Simulation summary

| Crystal | Space group | Method | Result |
|---|---|---|---|
| La$_{3}$AsTe$_{2}$ | Immm, orthorhombic | r²SCAN+rVV10 | first-neighbor distance r(La–As) 3.02 angstrom; first-neighbor distance r(La–Te) 3.20 angstrom |
| Ni$_{3}$P | Pnma, orthorhombic | r2SCAN | Ni 3d PDOS at E$_{F}$ (states/eV/Ni atom) 0.57; P 3p PDOS at E$_{F}$ (states/eV/P atom) 0.31 |
| Y$_{3}$Rh$_{4}$In$_{7}$ | C2/m, monoclinic | r2SCAN | average volume of yttrium atoms by Bader partitioning 16.7 Å3; average volume of rhodium atoms by Bader partitioning 24.2 Å3; average volume of indium atoms by Bader partitioning 21.7 Å3 |
| CaMg$_{3}$ | P6$_{3}$/mmc, hexagonal | r2SCAN | B$_{0}$ 31 GPa |
| CsGaSiO$_{4}$ | P6$_{3}$, hexagonal | r2SCAN | m$_{e}$* 0.45 m₀ |
| YRhO$_{3}$ | Pnma, orthorhombic | GW (G0W0 from r²SCAN) | computed bandgap energy 2.12 eV |
| CaPt$_{2}$AlSi | I-4m2, tetragonal | r2SCAN | absorptive part of the interband relative permittivity at 3 eV 5.7; absorptive part of the interband relative permittivity at 5 eV 4.8 |
| KPd$_{2}$F$_{5}$ | Pnma, orthorhombic | r2SCAN | maximum integrated spin magnetization within an atomic sphere 1.37 μB; mean spin-splitting energy over the uppermost 1 eV of the occupied bands 0.016 eV; mean spin-splitting energy over the first 1 eV of the unoccupied bands 0.031 eV; energy by which the best altermagnetic configuration is favored over the best non-altermagnetic one 1.6 meV per magnetic atom |
| NbCoGe | Pnma, orthorhombic | r2SCAN | d(log moment)/d(log volume) 17.8; B 189 GPa |
| Eu$_{3}$Ir$_{2}$H$_{12}$ | P-3m1, trigonal | r2SCAN | valence band edge splitting ΔE$_{v}$ between spin channels 3.34 eV; absolute difference between majority- and minority-spin CBM energies 0.26 eV |
| BiHfSnO6 | P42nm | r2SCAN | unsigned quadrupole coupling constant (QCC) of Hf 1125 MHz; highest zero-field quadrupole resonance frequency of the Hf nuclei 237 MHz; electric field gradient V$_{zz}$ at Sn 6.99 ×10²¹ V/m²; Sn quadrupolar asymmetry parameter η$_{Q}$ 0.50 |
| C$_{5}$H$_{4}$INO | Pna2$_{1}$, orthorhombic | r²SCAN+rVV10 shifted to the HSE06 gap | direct absorption edge (α = 1 μm⁻¹) 4.32 eV; computed optical absorption onset relative to E$_{g}$ 0.03 eV; direct absorption edge (α = 10 μm⁻¹) 4.33 eV; direct-transition absorption coefficient α(589 nm) 0.00 per μm; maximum theoretical PV efficiency for a 0.5-micrometer-thick absorber (direct absorption only) 0.0 % |